First-principles data

- elemental silicon, S-vacancy complex, charge +1, spin 1/2, about Cs symmetry, nucleus: Si with 4 Si at 2.34 to 2.38 Å, 5.91 Å from the atom with the most spin, mean of 2 alike: HSE06 hybrid DFT (remark: the isotropic part lacks core polarization) ²⁹Si A-tensor principal component of least magnitude -15.8 MHz, ²⁹Si principal hyperfine coupling constant (intermediate in magnitude) -16.0 MHz, largest-magnitude principal component of A(²⁹Si) -26.0 MHz